Calculated properties

With DFT-LDA, we obtain for YOCl(1 0 1) (space group #129) (t_film = 13.2 Å) a surface energy of 1.18 J/m². Calculations on m-HfO₂(0 0 1) (t_film = 5.2 Å) with DFT-LDA (remark: doubtful: it includes the strain energy of another functional's geometry) yield a surface energy of 1.70 J/m². Calculations on GeSiO₄(0 0 1) (space group #14) (t_film = 4.7 Å) with DFT (PBEsol) (remark: doubtful) yield a surface energy of 1.08 J/m². Calculations on TiVGe₄(1 1 0) (space group #22) (t_film = 4.2 Å) with r2SCAN meta-GGA yield a surface energy of 1.00 J/m². With DFT (PBEsol), we obtain for perovskite BaZrS₃(1 0 0) (space group #62) (t_film = 10.6 Å) a surface energy of 0.61 J/m². Measurements on SiO2 (quartz, P3121) find a mean surface energy of 0.78 J/m² (powder). With DFT-LDA, we obtain for alpha-quartz SiO₂(0001) (t_film = 7.3 Å) (remark: doubtful: it includes the strain energy of another functional's geometry) a surface energy of 2.48 J/m². With PBE+D3(BJ), we obtain for the (010) surface of GaAl3As3Sb (space group Cm) (4.1 Å film) (remark: doubtful: it includes the strain energy of another functional's geometry) a surface energy of 0.72 J/m². Calculations on SrBr₂(1 0 0) (space group #62) (t_film = 11.5 Å) with DFT (PBE) yield a surface energy of 0.10 J/m². In experiments on Au (Fm-3m), the mean surface energy is 1.41 J/m² (near melting point). Calculations on Au(0 0 1) (space group #225) (t_film = 14.6 Å) with PBE+D3(BJ) (remark: doubtful: it includes the strain energy of another functional's geometry) yield a surface energy of 1.53 J/m². With DFT (PBEsol), we obtain for Li₄C₂PN₃(1 1 0) (space group #38) (t_film = 4.0 Å) a surface energy of 0.15 J/m². Calculations on the (100) surface of Al3B2P5 (space group Imm2) (7.2 Å film) with DFT (PBE) yield a surface energy of 0.85 J/m². With DFT (PBE), we obtain for Y₂ScInN₄(0 1 0) (space group #12) (t_film = 6.7 Å) (remark: doubtful: it includes the strain energy of another functional's geometry) a surface energy of 2.00 J/m².